Calculated properties

Task: estimate the r2SCAN+rVV10 shifted to the HSE06 gap result for KCuScCl6 in C2.
Answer: long-wavelength index of refraction 1.74, high-frequency dielectric constant ε∞ 3.01, refractive index n (λ = 589 nm) 1.77, birefringence in the long-wavelength limit 0.112, optical birefringence at 589 nm 0.137 and Abbe no. 23

Task: estimate the r2SCAN shifted to the HSE06 gap result for KLiO in Pnma.
Answer: long-wavelength index of refraction 1.64, high-frequency dielectric constant ε∞ 2.70, refractive index n (λ = 589 nm) 1.67, birefringence in the long-wavelength limit 0.106, optical birefringence at 589 nm 0.120 and Abbe no. 29

Q: What does r2SCAN+U shifted to the HSE06 gap give for BaFePoO6 in C2?
A: The long-wavelength index of refraction is 2.20, the high-frequency dielectric constant ε∞ is 4.82, the refractive index n (λ = 589 nm) is 2.46, the birefringence in the long-wavelength limit is 0.317, the optical birefringence at 589 nm is 0.596 and the direct absorption onset at α = 1 μm⁻¹ is 1.90 eV.

Q: What does r2SCAN+U shifted to the HSE06 gap give for Mn2Ti3Sn(PO4)6 in R3?
A: The long-wavelength index of refraction is 1.80, the high-frequency dielectric constant ε∞ is 3.24, the refractive index n (λ = 589 nm) is 1.69, the birefringence in the long-wavelength limit is 0.169, the optical birefringence at 589 nm is 0.189 and the direct absorption onset at α = 1 μm⁻¹ is 1.62 eV.

Q: What does r2SCAN+U+rVV10 shifted to the HSE06 gap give for NiH2I2 in C2/m?
A: The long-wavelength index of refraction is 2.12, the high-frequency dielectric constant ε∞ is 4.48, the refractive index n (λ = 589 nm) is 2.27, the birefringence in the long-wavelength limit is 0.186, the optical birefringence at 589 nm is 0.282 and the direct absorption onset at α = 1 μm⁻¹ is 2.74 eV.

Q: What does r2SCAN shifted to the HSE06 gap give for double perovskite Ca2LuNbO6?
A: The long-wavelength index of refraction is 2.03, the high-frequency dielectric constant ε∞ is 4.11, the refractive index n (λ = 589 nm) is 2.07, the birefringence in the long-wavelength limit is 0.019, the optical birefringence at 589 nm is 0.021 and the Abbe no. is 32.

Task: estimate the r2SCAN shifted to the HSE06 gap result for NaLiZnH4 in Cmcm.
Answer: long-wavelength index of refraction 1.78, high-frequency dielectric constant ε∞ 3.18, refractive index n (λ = 589 nm) 1.83, birefringence in the long-wavelength limit 0.018, optical birefringence at 589 nm 0.022 and Abbe no. 22

Q: What does r2SCAN shifted to the HSE06 gap give for Ca2SiO4 in C2/c?
A: The long-wavelength index of refraction is 1.68, the high-frequency dielectric constant ε∞ is 2.81, the refractive index n (λ = 589 nm) is 1.69, the birefringence in the long-wavelength limit is 0.016, the optical birefringence at 589 nm is 0.016 and the Abbe no. is 58.
Experimentally, Ca2SiO4 (β (larnite), P21/c) has a refractive index of 1.715 (at 589 nm). Experimentally, Ca2SiO4 (β, P21/c) has a size of the birefringence of 0.016.

Q: What does r2SCAN+U+rVV10 shifted to the HSE06 gap give for Rb3Mn2GeBr9 in P-3m1?
A: The long-wavelength index of refraction is 1.99, the high-frequency dielectric constant ε∞ is 3.96, the refractive index n (λ = 589 nm) is 2.08, the birefringence in the long-wavelength limit is 0.004, the optical birefringence at 589 nm is 0.010 and the Abbe no. is 14.

Task: estimate the r2SCAN+rVV10 shifted to the HSE06 gap result for K3NbS4 in Pnma.
Answer: long-wavelength index of refraction 2.09, high-frequency dielectric constant ε∞ 4.35, refractive index n (λ = 589 nm) 2.21, birefringence in the long-wavelength limit 0.034, optical birefringence at 589 nm 0.043 and Abbe no. 11

Task: estimate the r2SCAN+rVV10 shifted to the HSE06 gap result for KNa2TlI4 in P2/m.
Answer: long-wavelength index of refraction 1.97, high-frequency dielectric constant ε∞ 3.86, refractive index n (λ = 589 nm) 2.04, birefringence in the long-wavelength limit 0.036, optical birefringence at 589 nm 0.045 and Abbe no. 17

Q: What does r2SCAN+rVV10 shifted to the HSE06 gap give for SrCa2Sn3Te6 in C2/m?
A: The long-wavelength index of refraction is 3.29, the high-frequency dielectric constant ε∞ is 10.8, the refractive index n (λ = 589 nm) is 4.20, the birefringence in the long-wavelength limit is 0.108, the optical birefringence at 589 nm is 0.461 and the direct absorption onset at α = 1 μm⁻¹ is 1.83 eV.

Q: What does r2SCAN shifted to the HSE06 gap give for Pr2Ti3O8Cl2 in Pbcn?
A: The long-wavelength index of refraction is 2.07, the high-frequency dielectric constant ε∞ is 4.28, the refractive index n (λ = 589 nm) is 2.12, the birefringence in the long-wavelength limit is 0.032, the optical birefringence at 589 nm is 0.038 and the Abbe no. is 30.

Task: estimate the r2SCAN+U shifted to the HSE06 gap result for BaFeF5 in P21/c.
Answer: long-wavelength index of refraction 1.54, high-frequency dielectric constant ε∞ 2.36, refractive index n (λ = 589 nm) 1.55, birefringence in the long-wavelength limit 0.029, optical birefringence at 589 nm 0.031 and Abbe no. 52

Task: estimate the r2SCAN+rVV10 shifted to the HSE06 gap result for C6H10N18O4 in P21/c.
Answer: long-wavelength index of refraction 1.83, high-frequency dielectric constant ε∞ 3.36, refractive index n (λ = 589 nm) 1.92, birefringence in the long-wavelength limit 0.180, optical birefringence at 589 nm 0.218 and Abbe no. 9.8

Task: estimate the r2SCAN shifted to the HSE06 gap result for PuTiO3Cl in C2/m.
Answer: long-wavelength index of refraction 2.14, high-frequency dielectric constant ε∞ 4.59, refractive index n (λ = 589 nm) 2.28, birefringence in the long-wavelength limit 0.078, optical birefringence at 589 nm 0.144 and direct absorption onset at α = 1 μm⁻¹ 2.57 eV